Computed values

According to GGA-PBEsol, FeCo3Ni8 (space group P-31m, trigonal) has a net moment of 1.05 μB/atom. According to GGA-PBEsol, a neutral In-on-Sr antisite in SrIn6Ga2 (space group P4/mmm) (36-atom cell, from the pure elements) has a defect formation energy of 2.12 eV.